* LiAgTe (F-43m), (111) surface: r2SCAN+rVV10 surface energy 0.35 J/m²
* BiSc5Se4 (No. 71), (0 1 0) surface: r2SCAN surface energy 0.46 J/m²
* Zr2CoNiGeSb (R3m), (01-15) surface, no spin: r2SCAN (remark: may be polar) surface energy 2.01 J/m²
* BiP (No. 12), (1 0 -1) surface: PBEsol surface energy 0.19 J/m²
* Sr4Ga8Ge15 (No. 121), (1 0 1) surface: r2SCAN+rVV10 (remark: may be polar) surface energy 1.05 J/m²
* AgTe7 (No. 5), (1 0 0) surface: r2SCAN+rVV10 (remark: may be polar) surface energy 0.31 J/m²
* FePtP6 (No. 201), (2 1 0) surface, spin polarization neglected: r2SCAN surface energy 1.66 J/m²
* PtSnS4 (P2/c), (100) surface: r2SCAN+rVV10 surface energy 0.14 J/m²